At the rev-vdW-DF2 level, HF on the (111) surface of rhodium precovered with 13.9 fluorine atoms per nm² (1.01 nm² cell) (remark: an adsorbed state may be short-lived) shows a F-H bond length within the adsorbate of 0.97 Å.
At the rev-vdW-DF2 level, HF on the Al-terminated (110) surface of Al3Ti shows a F-H bond length within the adsorbate of 0.95 Å.
According to rev-vdW-DF2, HF adsorbed on Si-terminated CoSi2(111) has a F-H bond length within the adsorbate of 0.95 Å.
According to rev-vdW-DF2, HF adsorbed on Si-terminated MnP-type RhSi(011) (axes b < a < c) has a F-H bond length within the adsorbate of 0.95 Å.